Compound	Symmetry	System	Functional	Remark	Formation energy [eV]
Zr2Nb3SiCN3	Cm	neutral Nb vacancy (6-fold site), 30-atom cell, from the pure elements	GGA-PBE	doubtful: it includes the strain energy of another functional's geometry	1.68